DFT results

With r²SCAN+U, we obtain for orthorhombic SrYCoO4 in Aem2 a field gradient Vzz (Sr) of -4.53 ×10²¹ V/m², a field gradient's asymmetry (Sr) of 0.24, a quadrupole coupling size (Sr) of 33.4 MHz, a highest NQR line (Sr) of 5.55 MHz, a field gradient Vzz (Y) of -6.88 ×10²¹ V/m² and a field gradient's asymmetry (Y) of 0.29.

With r²SCAN+rVV10, we obtain for orthorhombic Ca2InGaTe5 in Cmc2_1 an electron density of states mass of 2.0 m_e, an effective density of conduction states at 300 K of 7.1e+19 per cm³, a distance to the next conduction band of 0.14 eV, a hole mass of 0.96 m_e, a hole density of states mass of 2.5 m_e and an effective density of valence states at 300 K of 9.8e+19 per cm³.

Calculations on monoclinic CsBaPdO3 in C2/m with r2SCAN meta-GGA yield a net moment of 0.00 μB/atom.

With r2SCAN meta-GGA, we obtain for monoclinic La3Cd2As6 in C2/m a reflectance (450 nm) of 41 %, a reflectance (550 nm) of 40 %, a reflectance (633 nm) of 36 % and a reflectance (650 nm) of 36 %.